* Na2 Pb3 S6 Th1 (No. 12): r2SCAN+rVV10 dNN(Th–S) 2.78 Å, dNN(Na–S) 2.90 Å, dNN(Pb–S) 2.91 Å
* Cu1 La1 S3 Sn1 (No. 62): DFT (r2SCAN) CBM effective mass 0.37 m₀